ωB97X-D3(BJ) run on product complex (PC) for the ligand exchange Pt(CH3)F5(g) + Al(CH3)3(g) → Pt(CH3)2F4(g) + Al(CH3)2F(g), triplet finished: r_Pt–F (bond cleaved in the reaction) = 4.02 Å, Mayer bond order (MBO) of the Pt–F bond cleaved during the reaction = 0.00, r_Al–C (bond cleaved in the reaction) = 3.52 Å, Mayer bond order (MBO) of the Al–C bond cleaved during the reaction = 0.00, Pt–C separation for the bond created by the reaction = 2.04 Å, Mayer bond index of the Pt-C bond that the reaction creates = 0.98